DFT results

compound & space group & system & functional & remark & result \\
\hline
HfZr2TiO8 & C222 & -1% biaxial strain in the (001) plane & DFT-PBE & - & electron effective mass 0.84 m₀ \\
Sn3S4Se2 & - & ultrathin sheet & HSE06@PBE & - & calculated smallest direct gap 1.702 eV \\
WHf2SiO8 & P3m1 & - & DFT-PBE & - & average DOS within approximately ±0.4 eV of the Fermi level 0.386 states/eV per atom \\
In2ClI & P4/mmm & - & MACE-MPA-0 (machine-learned potential) & - & modulus of rigidity (Hill average) 5.82 GPa; Young's modulus (Voigt–Reuss–Hill average) 15.74 GPa; second-order elastic constant C11 25.71 GPa; second-order elastic constant C12 19.58 GPa; second-order elastic constant C13 8.64 GPa; second-order elastic constant C33 35.25 GPa \\
rock-salt lutetium monosulfide & - & -2% biaxial strain in the (110) plane & DFT-PBEsol & doubtful: the k-mesh, or the interpolation on it, may be too coarse & average DOS within approximately ±0.2 eV of the Fermi level 0.382 states/eV per atom; average Fermi velocity 9.698 10⁵ m/s \\
high tridymite (silica) & - & -3% uniaxial strain along [1-100] & DFT (LDA) & - & strain energy Es 6.904 meV per atom; uniaxial stress σ (positive in tension) -4.275 GPa \\
LaBiFe2O6 & R3 & - & SevenNet-0 (machine-learned potential) & - & lowest ω_opt(Γ) (< 0 if imaginary) 81.85 cm⁻¹ \\
NbMoRu6 & P4/mmm, #123 & +1% biaxial strain in the (001) plane & DFT (r2SCAN) & - & V/N 14.4 Å³/atom \\
WMoSe6 & P4/mmm, #123 & - & optB88-vdW & doubtful & average DOS within approximately ±0.2 eV of the Fermi level 0.762 states/eV per atom \\
Na3PO4 & I-42m & - & DFT (LDA) & - & V/N 13.0 Å³/atom \\
CaCd5O6 & P-62m, #189 & - & DFT-PBEsol & - & calculated density 6.323 g/cc; average nearest-neighbor distance ⟨dNN⟩ 2.225 angstrom; unit-cell edge length a 6.688 angstrom; c-axis length 4.734 angstrom; Ca-site bond length averaged over the 4 nearest neighbours 2.280 angstrom \\
LiCaGa & P-6m2 & - & DFT (r2SCAN) & - & calculated density 2.777 g/cc; average nearest-neighbor distance ⟨dNN⟩ 2.927 angstrom; unit-cell edge length a 4.811 angstrom; c-axis length 10.45 angstrom; Ga-site bond length averaged over the 3 nearest neighbours 2.783 angstrom \\